Calculated properties

With PET-MAD-S 1.6 (machine-learned potential), we obtain for ordered SnSe0.5S0.5 (P4/mmm, tetragonal) a maximum zone-centre vibrational frequency of the computational cell of 96.12 1/cm.
With PBEsol, we obtain for InAl2GaO6 (R3, rhombohedral) a maximum zone-centre vibrational frequency of the computational cell of 677.9 1/cm and an excess enthalpy over a mechanical mixture of R3 InAl3O6 and R3 InGa3O6 of 11.27 meV/atom.
With MACE-MPA-0+D3(BJ) (machine-learned potential), we obtain for Sr3SnHf2O9 (Cmmm, orthorhombic) a maximum zone-centre vibrational frequency of the computational cell of 808.6 1/cm.
Calculations on Rb3Ge3BrCl2I6 (Cm, monoclinic) with MACE-MPA-0 (machine-learned potential) yield a maximum zone-centre vibrational frequency of the computational cell of 289.7 1/cm.
With r²SCAN+rVV10, we obtain for Sn3PbTe4 (Pm-3m, cubic) a maximum zone-centre vibrational frequency of the computational cell of 90.74 1/cm.
Calculations on B2NAs (P3m1) with MACE-MPA-0 (machine-learned potential) yield a maximum zone-centre vibrational frequency of the computational cell of 851.5 1/cm.
Calculations on In3GaP4 (P-43m) with LDA yield a maximum zone-centre vibrational frequency of the computational cell of 336.5 1/cm and an excess enthalpy over a mechanical mixture of F-43m InP and F-43m GaP of 12.88 meV/atom.
With SevenNet-0 (machine-learned potential), we obtain for Li2TaNbO6 (R3) a maximum zone-centre vibrational frequency of the computational cell of 861.7 1/cm and an excess enthalpy over a mechanical mixture of R3c LiTaO3 and R3c LiNbO3 of 1.328 meV/atom.